BaMg2O3 in Cmc21
functional: DFT (r2SCAN)
shear modulus G: 37 GPa
Young's modulus (Y): 98 GPa

Ge5Se4S in C2/m
functional: DFT (r2SCAN)
shear modulus G: 49 GPa
Young's modulus (Y): 117 GPa

VFeAs2 in Pmc2_1
functional: DFT (r2SCAN)
shear modulus G: 70 GPa
Young's modulus (Y): 166 GPa

Y3ZnC3 in Pmma
functional: r²SCAN+D4
shear modulus G: 51 GPa
Young's modulus (Y): 128 GPa

Sc3In2Te6 in C2/m
functional: r²SCAN+rVV10
shear modulus G: 23 GPa
Young's modulus (Y): 58 GPa

Sc3Te in Cmcm
functional: DFT (r2SCAN)
shear modulus G: 41 GPa
Young's modulus (Y): 102 GPa

Ni4Os3 in I4/mmm
functional: DFT (r2SCAN)
shear modulus G: 154 GPa
Young's modulus (Y): 391 GPa

Y16Mo15PoO48 in P-1
functional: r²SCAN+U
shear modulus G: 70 GPa
Young's modulus (Y): 185 GPa